Simulation summary

At the PBEsol level, NaPF6 (sodium hexafluorophosphate) in Fm-3m, No. 225 (+1.5% (001) biaxial strain) shows an energy relative to the unstrained structure of 0.448 meV per atom and a mean in-plane stress σ_∥ (positive = tensile) of 0.797 GPa.
At the SevenNet-0 (machine-learned potential) level, RuO2 (ruthenium oxide) in P42/mnm, No. 136 (under uniaxial strain of +2.25% in the [110] direction, other dimensions fixed) shows an energy relative to the unstrained structure of 5.894 meV per atom and a tension-positive uniaxial stress of 7.747 GPa.